Calculated properties

(10-14)-oriented MnSc2SnO6 surface (R3), terminated by O over 2 O, from the bulk band edges by HSE06 -> E_vac − E_VBM 6.7 eV
Sc7BCl12 (R3), (10-10) surface, ending in Cl over Cl, Cl, Sc (out of ScCl), Cl, Sc, Cl, ScCl and ScB, from the bulk band edges by r2SCAN -> E_vac − E_VBM 4.1 eV
(1 0 1)-oriented C5H10ErNO8 surface (P21), terminated by O (out of NO2) over 2 O (out of C2H5O2), a half-occupied layer of H, C, C2H5 (out of C2H5O2), NO (out of NO2) and 2 O, from the bulk band edges by r²SCAN+rVV10 (remark: 4f levels left out) -> E_vac − E_VBM 7.8 eV
(1 1 6)-oriented Ba2ZnF6 surface (I4/mmm), terminated by F over a half-occupied layer of F and Ba, from the bulk band edges by r2SCAN -> E_vac − E_VBM 7.1 eV